Calculated properties

Crystal, Symmetry, Theory, G-modulus [GPa], Elastic modulus [GPa], Transverse contraction ratio, D_calc [g/cm3], Bulk modulus B [GPa], Universal elastic anisotropy (AU)
Ni3Te2, P21/m, DFT (r2SCAN), 37.3, 96.5, 0.29, 8.27, 77.1, 0.18
IrCoNb, P63/mmc, DFT (r2SCAN), 121, 313, 0.30, 13.7, 261, 0.44
AlNiCoTi, F-43m, DFT (r2SCAN), 110, 274, 0.24, 6.37, 175, 0.40
SrSi2O5, Cmce, DFT (r2SCAN), 82.5, 206, 0.25, 4.53, 128, 1.4